initially bare Si(111), with adatoms and rest atoms (2×2), after adsorbing 7.8 HCl per nm², removal of one surface atom as SiCl4(g), 1.53 nm² cell by RPBE//r2SCAN+rVV10 (remark: not checked against measurements; a rebuilt layer, which a real surface needn't reach; an upper bound) -> removal energy (at the easiest site found, with any ligands taken from the surface) 0.05 eV
α-quartz SiO2(10-10) with 7.6 vicinal silanols per nm², after adsorbing 1.5 HF per nm², removal of one surface atom as H2O(g), A = 1.31 nm² per surface cell by RPBE//r2SCAN+rVV10 (remark: not checked against measurements; an upper bound) -> removal energy (at the easiest site found, with any ligands taken from the surface) 0.17 eV